DFT results

Q: What does r2SCAN give for MgNiAs (Pnma)?
A: The magnitude of CQ(Ni) is 12.7 MHz, the highest pure quadrupole resonance frequency of nickel is 6.36 MHz, the principal component of the electric field gradient at the arsenic site is 1.80 ×10²¹ V/m², the arsenic electric field gradient (EFG) asymmetry parameter is 0.57, the magnitude of CQ(As) is 13.5 MHz and the highest pure quadrupole resonance frequency of arsenic is 7.11 MHz.

Q: What does r2SCAN+U give for AlNpO3 (R-3c)?
A: The magnitude of CQ(O) is 0.841 MHz and the highest pure quadrupole resonance frequency of oxygen is 0.248 MHz.

Q: What does r2SCAN give for Sr2(CN2)Cl2 (C2/m)?
A: The magnitude of CQ(Cl) is 1.72 MHz and the highest pure quadrupole resonance frequency of chlorine is 0.869 MHz.

Q: What does r2SCAN give for Sc2TiRh3 (Cmmm)?
A: The magnitude of CQ(Ti) is 5.26 MHz and the highest pure quadrupole resonance frequency of titanium is 1.13 MHz.

Task: estimate the r2SCAN result for ZnPtSbO6 (P-31c).
Answer: magnitude of CQ(Sb) 100 MHz, highest pure quadrupole resonance frequency of antimony 30.0 MHz, principal component of the electric field gradient at the oxygen site -11.0 ×10²¹ V/m², oxygen electric field gradient (EFG) asymmetry parameter 0.52, magnitude of CQ(O) 6.81 MHz and highest pure quadrupole resonance frequency of oxygen 1.95 MHz

Task: estimate the r2SCAN result for CaLaMg2Ni (P4/mmm).
Answer: magnitude of CQ(La) 30.4 MHz, highest pure quadrupole resonance frequency of lanthanum 6.51 MHz, principal component of the electric field gradient at the magnesium site -2.90 ×10²¹ V/m², magnesium electric field gradient (EFG) asymmetry parameter 0.30, magnitude of CQ(Mg) 14.0 MHz and highest pure quadrupole resonance frequency of magnesium 4.11 MHz

Q: What does r2SCAN give for TiV2C (Cmcm)?
A: The magnitude of CQ(V) is 2.63 MHz, the highest pure quadrupole resonance frequency of vanadium is 0.549 MHz, the principal component of the electric field gradient at the carbon site is 0.78 ×10²¹ V/m² and the carbon electric field gradient (EFG) asymmetry parameter is 0.37.

Task: estimate the r2SCAN+rVV10 result for RbTlCaBr6 (P-31c).
Answer: magnitude of CQ(Br) 196 MHz and highest pure quadrupole resonance frequency of bromine 100 MHz